PBEsol predicts that substitutional zinc on the magnesium site in MgNi4Sb (F-43m) (1 in 4) has a density of states within about 0.4 eV of the Fermi level of 1.005 states/eV per atom.
r²SCAN predicts that substitutional copper on the nickel site (next to 5 Ge, 3 Ni, 1 Pd and 1 Si) in ordered PdNiGe1.25Si0.75 (Pm) (1 in 8) has a density of states within about 0.4 eV of the Fermi level of 0.302 states/eV per atom.
r²SCAN predicts that W2TiMoS8 (Pmm2) has a density of states within about 0.4 eV of the Fermi level of 0.255 states/eV per atom.
r²SCAN gives a neutral N-on-P antisite (site 2 of 2) in B6N3P2As (P3m1) (48-atom cell) a density of states within about 0.4 eV of the Fermi level of 0.035 states/eV per atom.
r2SCAN+rVV10 predicts that Mn substituting for Ti (site 1 of 2) in SrTi4O8 (R-3m) (1 in 8) (remark: doubtful: the cells may be in different spin or electronic states, so their differences needn't come from the stated change) has a density of states within about 0.4 eV of the Fermi level of 0.275 states/eV per atom and a net spin moment of the cell of 6.902 μB.
PBEsol gives La2InGe (Amm2) a density of states within about 0.4 eV of the Fermi level of 0.900 states/eV per atom.
HSE06 predicts that substitutional indium on the gallium site (next to 6 Ga, 1 Rh, 4 Ru and 3 Sc) in ScRu2RhGa4 (R-3m) (1 in 16) has a density of states within about 0.4 eV of the Fermi level of 0.259 states/eV per atom.
HSE06 predicts that a neutral vacancy on the germanium sublattice in YMnGe (Pnma) (24-atom cell) has a density of states within about 0.4 eV of the Fermi level of 0.527 states/eV per atom, a spin polarisation near the Fermi level of 0.75 %, a net spin moment of the cell of 0.436 μB and a largest spin moment on one atom of 4.355 μB.
r2SCAN+SOC predicts that Hf6CoGa2 (P-62m) has a density of states within about 0.4 eV of the Fermi level of 0.923 states/eV per atom.
PBEsol predicts that a neutral zinc antisite on the magnesium site (next to 1 Ga, 10 Mg and 1 Zn) in Mg14ZnGa (P-6m2) (48-atom cell) has a density of states within about 0.4 eV of the Fermi level of 0.376 states/eV per atom.
r²SCAN predicts that substitutional gold on the platinum site in Cu3Au-type PtCu3 (1 in 8) has a density of states within about 0.4 eV of the Fermi level of 0.378 states/eV per atom.
r²SCAN gives Ru substituting for W in WRh3 (P63/mmc) (1 in 6) a density of states within about 0.4 eV of the Fermi level of 0.857 states/eV per atom.
r2SCAN+rVV10 gives TaRu2Rh (P4/mmm) a density of states within about 0.4 eV of the Fermi level of 0.892 states/eV per atom.
r²SCAN gives VNbO4 (Pmma) a density of states within about 0.4 eV of the Fermi level of 0.340 states/eV per atom, a spin polarisation near the Fermi level of 64.23 % and a largest spin moment on one atom of 1.248 μB.
HSE06 gives substitutional arsenic on the tin site in Sc4Ru2GaSn (R-3m) (1 in 4) a density of states within about 0.4 eV of the Fermi level of 0.395 states/eV per atom.
HSE06 predicts that a neutral P interstitial in Mo2P3 (P-6m2) (35-atom cell) has a density of states within about 0.4 eV of the Fermi level of 0.278 states/eV per atom.
PBEsol gives Mn2FeGe3 (Cmmm) a density of states within about 0.4 eV of the Fermi level of 0.547 states/eV per atom, a spin polarisation near the Fermi level of -20.30 % and a largest spin moment on one atom of 1.901 μB.
HSE06 gives a neutral gallium antisite on the vanadium site (site 1 of 2) in HfV6Ga6 (Immm) (26-atom cell) a density of states within about 0.4 eV of the Fermi level of 0.495 states/eV per atom.
optB88-vdW predicts that RuNi2Al3 (P-3m1) has a density of states within about 0.4 eV of the Fermi level of 0.511 states/eV per atom.
AM05 predicts that W2CoPt4Cu (Pmmm) has a density of states within about 0.4 eV of the Fermi level of 1.225 states/eV per atom and a largest spin moment on one atom of 1.288 μB.
r²SCAN gives Sc3Cu4Si2 (P-62m) a density of states within about 0.4 eV of the Fermi level of 0.487 states/eV per atom.
optB88-vdW gives LaRh2P2 (Cmme) a density of states within about 0.4 eV of the Fermi level of 0.523 states/eV per atom.
r2SCAN+SOC predicts that V4AuC3 (P6_3/mmc) has a density of states within about 0.4 eV of the Fermi level of 0.564 states/eV per atom.
PBEsol gives substitutional nickel on the copper site in V2CuAl (P4/mmm) (1 in 8) a density of states within about 0.4 eV of the Fermi level of 0.866 states/eV per atom.